First-principles data

At the DFT-r2SCAN level, NiPtZn2 (space group I4/mmm) shows a quadrupole coupling size (Zn) of 6.35 MHz and a highest NQR line (Zn) of 1.91 MHz. According to r2SCAN+U, CrNiO9P2Zn (space group Pnma) has a quadrupole coupling size (Ni) of 15.7 MHz, a highest NQR line (Ni) of 8.84 MHz, a field gradient Vzz (Cr) of 7.69 ×10²¹ V/m², a field gradient's asymmetry (Cr) of 0.55, a quadrupole coupling size (Cr) of 27.9 MHz and a highest NQR line (Cr) of 14.6 MHz. According to r2SCAN+rVV10, EuLiPSe4 (space group Ama2) has a quadrupole coupling size (Eu) of 237 MHz, a highest NQR line (Eu) of 70.9 MHz, a field gradient Vzz (P) of 0.78 ×10²¹ V/m² and a field gradient's asymmetry (P) of 0.43. According to DFT-r2SCAN, Sc4ZrIn3 (space group I4/mmm) has a quadrupole coupling size (Zr) of 5.44 MHz and a highest NQR line (Zr) of 1.63 MHz.